Calculated properties

[DFT (r2SCAN)] ordered Hf0.5Zr0.5V2 [Pmma], periodic 2/2 multilayer: average distance d_avg from Hf to the 16 nearest atoms = 3.057 Å